First-principles data

[r2SCAN] cubic SnSe2 (stannic selenide) [Pa-3, #205]: magnetic moment per atom = 0.00 μ_B/atom
[HSE06] Ca2AlNbO6 [P21/c]: computed band gap = 5.10 eV
[r2SCAN] orthorhombic Fe5Ir [Cmmm, #65], (331) slab: surface energy γ = 2.68 J/m^2
[Boltzmann equation in r2SCAN+U] ZnNiGeO4 [P4122] (remark: without scattering by spins): ratio of maximum to minimum directional lattice thermal conductivity at room temperature from the Boltzmann transport equation with r2SCAN+U = 1.07, lattice thermal conductivity along the least conductive direction at room temperature (BTE, r2SCAN+U) = 20.62 W/(m K), average lattice thermal conductivity at room temperature (r2SCAN+U) = 21.1 W/(m K)
[r2SCAN] monoclinic SrSn(PO4)2 [C2/c, #15], (311) slab: VBM depth below vacuum = 7.53 eV
[rev-vdW-DF2] trigonal Nb2N (niobium subnitride) [P-3m1, #164]: atomic volume = 13.6 Å^3/atom
[r2SCAN+rVV10] ScCuIn2 [Cmcm]: magnetic moment per atom = 0.00 μ_B/atom
[r2SCAN+rVV10] trigonal Bi2In2S5 [P-3m1, #164]: computed band gap = 0.00 eV